Task: estimate the r²SCAN result for the (110) Ag3Zn5 surface (Cmmm) (outermost layer AgZn, subsurface Ag).
Answer: work function 4.3 eV

Task: estimate the HSE06 result for the (-113) surface of C26H22Bi2Br6S4 (P-1) (ending in Br (out of H4Br) over H, H2S, 4 H (out of H4Br) and 2 C, from the bulk band edges).
Answer: E_vac − E_CBM 3.4 eV

Task: estimate the r2SCAN+rVV10 result for the (001) BaPd2SnBi surface (P21/m) (outermost layer a half layer of Bi, subsurface Pd).
Answer: specific surface energy 1.0 J m-2

Task: estimate the r²SCAN result for the (0001) surface of UFe3B2 (P6/mmm) (ending in 3 Fe over UB2).
Answer: work function 4.6 eV